## clean (110) surface of molybdenum, B atom (in B2H5; bonded to 3 H and B, and to 3 Mo of the surface) of the adsorbed product of the step B2H6 → H* + B2H5* (B2H6 dissociates at its B-H bond), at a coverage of 0.89/nm²
RPBE ΔSCF on r2SCAN+rVV10 geometries results
remark: not checked against measurements; the product may have lower forms
core-level B 1s binding-energy shift (relative to B bonded to 4 H and B in gaseous B2H6, after adding the adsorbate-free surface's work function): -2.81 eV

## 4H-SiC (space group P63mc), B on C's site next to P on C's site, 4H polytype, charge 0, on the C site with 4 Si at 1.89 Å and the C site with 4 Si at 1.88 to 1.90 Å, atom: B with 4 Si at 1.89 to 1.91 Å, part of the defect
PBEsol ΔSCF on r2SCAN geometries results
remark: such values missed their lab check, which had only other elements
core-level B 1s binding-energy shift (relative to B on Si's site at charge -1): -3.18 eV

## (0001) surface of β-Si3N4 with OH and NH coverages of 6.0 and 6.0 nm⁻², B atom (bonded to 3 F, and to O of the surface) of intact adsorbed BF3, at a coverage of 0.67/nm²
r2SCAN ΔSCF on r2SCAN+rVV10 geometries results
remark: not checked against measurements; the surface is metastable, as it has a lower form; a bond of the surface opens
core-level B 1s binding-energy shift (relative to B bonded to 3 F in gaseous BF3): -3.87 eV
initial-state part of the B 1s shift (relative to B bonded to 3 F in gaseous BF3): -1.60 eV
final-state (screening) part of the B 1s shift (relative to B bonded to 3 F in gaseous BF3): -2.27 eV

## am-InGaZnO4 with a surface OH concentration of 6.9 per nm², B atom (in BCl; bonded to Cl, and to 2 O of the surface) of the adsorbed product of the step O-H* + O-BCl2* → (O)2BCl* + HCl (earlier: BCl3 binds at O-H and loses Cl as HCl), at a coverage of 0.86/nm²
PBEsol ΔSCF on r2SCAN+rVV10 geometries results
remark: not checked against measurements; one small patch, and a learned potential made the glass; the surface is metastable, as it has a lower form; the product may have lower forms
core-level B 1s binding-energy shift (relative to B bonded to 3 Cl in gaseous BCl3): -3.30 eV